DFT results

- BiLa2 (space group I4/mmm, No. 139), +2.25% biaxial strain in the (001) plane: DFT (PBEsol) density of states within about 0.2 eV of the Fermi level 1.411 states/eV per atom, energy relative to the unstrained cell 8.702 meV/atom, mean in-plane stress, positive in tension 1.937 GPa
- PtCoFeMn (space group Amm2, No. 38): DFT (PBE) density of states within about 0.2 eV of the Fermi level 0.781 states/eV per atom, spin polarisation near the Fermi level -51.75 %, largest spin moment on one atom 3.440 μB
- V2Co (space group Fm-3m, No. 225): DFT (PBE) density of states within about 0.2 eV of the Fermi level 1.777 states/eV per atom, mean Fermi velocity 2.202 10⁵ m/s
- beta-tin-type InSb (space group I-4m2), -0.8% biaxial strain in the (001) plane: DFT (PBEsol) density of states within about 0.2 eV of the Fermi level 0.400 states/eV per atom, mean Fermi velocity 12.01 10⁵ m/s, mean in-plane stress, positive in tension -1.155 GPa